DFT results

Q: What does rev-vdW-DF2 give for the band of the O-H stretch of weakly hydrogen-bonded OH bonded to Si (the lower in wavenumber of 2 such; one mode per cell) at the reacting site before the step O-SiMe3* + HfCl4 → O-HfCl3* + SiMe3Cl (earlier: SiMe3(NMe2) binds at O-H and loses NMe2 as HNMe2) on α-cristobalite SiO2(101) with 4.9 single silanols per nm² (1.6 nm² cell) (remark: not checked against measurements)?
A: The infrared intensity I_⊥ (per cell, field perpendicular to the surface plane) is 13 km/mol.